Computed values

the reaction Ir(Me-amd)(CO)* → Ir(Me-amd)* + CO* on Si-terminated IrSi(011) (axes b < a < c) precovered with 15.3 Si per nm² (1.57 nm² cell, Me-amd: N,N'-dimethylacetamidinate) was studied in rev-vdW-DF2 (remark: the surface itself rearranges; the layer is metastable), where its TS Ir···C distance (bond cleavage) equals 2.80 angstrom, its absolute value of the transition-state imaginary frequency, frozen slab equals 93 cm⁻¹, its net Bader charge of the adsorbate at the transition state equals -2.08 e and its ΔZPE‡ (forward) equals -0.06 eV. the reaction Ir(C2H4)2(acac)* → Ir(C2H4)(acac)* + C2H4* on Ir(111) precovered with 5.0 C2H5 per nm² (1.61 nm² cell, acac: acetylacetonate) was studied in rev-vdW-DF2 (remark: DFT didn't follow the whole path), where its TS Ir···C distance (bond cleavage) equals 2.82 angstrom, its absolute value of the transition-state imaginary frequency, frozen slab equals 42 cm⁻¹, its net Bader charge of the adsorbate at the transition state equals -0.14 e and its ΔZPE‡ (forward) equals -0.13 eV.